ordered GeS0.5Te0.5 [R3m]; r2SCAN+rVV10; volume per atom: 23.7 Å^3/atom
L12 ScIr3 [Pm-3m]; r2SCAN+rVV10; volume per atom: 15.0 Å^3/atom